At the DFT-PBEsol level, LiZn2ScSe4 (space group I-42m) shows a softest optical mode frequency at q = 0 (negative if unstable) of 62.76 1/cm, an average high-frequency dielectric constant of 6.429, a directionally averaged long-wavelength refractive index of 2.535 and an optical anisotropy Δn (ne − no) of 0.075. At the DFT (LDA) level, NiGeN2 (space group P63/mmc) shows a cell volume per atom of 9.9 Å3/atom. At the DFT-HSE06 level, MgPb2SnTe3S (space group Pm) (remark: doubtful: the cell and its end members may not have kept one structure) shows a mixing energy relative to MgPb2SnTe4 and MgPb2SnS4 in the P2/m structure of 9.217 meV/atom. According to TPSSh, trigonal AgScTe2 (space group No. 164) has a calculated minimum direct energy gap of 1.473 eV.